Calculated properties

Crystal & System & Method & Remark & Result \\
\hline
amorphous TiO₂ with 4.1 OH/nm² & HfI4 adsorbed, 1.46 nm² supercell, gas pressure 10 Pa & transition-state theory on r2SCAN+rVV10 & not checked against measurements; one patch of a glass that a learned potential made & log10 of the equilibrium fractional coverage by the intact molecule, ignoring reactions (250 °C) 0.0 \\
Sc-doped polar orthorhombic HfO₂ (Pca2₁) with Sc on 18.8% of cation sites and charge-compensating vacancies on 4.69% of O sites & fully relaxed, one Hf₂₆Sc₆O₆₁ SQS, lowest unconstrained polarization switching pathway found for 32 f.u. & r2SCAN+rVV10 & the polar phase is strongly distorted; a more distorted form of the stress-free polar phase is lower & volume per cation site (at the transition state) 33.12 Å³; calculated band gap (at the transition state) 4.3 eV \\
periodic stack of TiO₂ and SnO₂ (001) layers sharing one rutile lattice & 1 and 3 cation planes in turn, stress-free, space group Cmmm, the ideal rutile cell's axes a ≤ b, single domain at 0 K and fixed strain & GGA-PBEsol & the same calculation in r2SCAN+rVV10 missed its lab check; undoped rutile TiO2 comes out much too soft & lowest principal static permittivity 19.9; middle principal static permittivity 21.4; highest principal static permittivity 24.1 \\
H₃PO₄-facilitated water attack on cluster-modeled SiO₂ (SiF₃-OSiH₃) with Si-O bond rupture in an aqueous medium & extra explicit waters: 3, etchant: 1 M, mechanism: associative & ωB97M-V/SMD//B3LYP-D4 & this method missed its lab check & Gibbs energy of the reactant complex relative to the separated reactants (25 °C) 18.3 kJ/mol; Gibbs energy of the first transition state relative to the separated reactants (Si-O forms, 25 °C) 40.1 kJ/mol; Gibbs energy of the first intermediate relative to the separated reactants (adduct, 25 °C) 18.3 kJ/mol; Gibbs energy of the second intermediate relative to the separated reactants (adduct, 25 °C) 25.8 kJ/mol; Gibbs energy of the third intermediate relative to the separated reactants (adduct, 25 °C) 29.3 kJ/mol; Gibbs energy of the fourth transition state relative to the separated reactants (Si-O breaks, 25 °C) 46.7 kJ/mol \\